orthorhombic Cs2MnF8(001) slab [Pnma] by HSE06, as a correction to r2SCAN+rVV10 (remark: the crystal distorts in a learned potential) -> ionization energy (HSE06) 9.22 eV, electron affinity χ of the lowest-energy surface calculated with HSE06 7.04 eV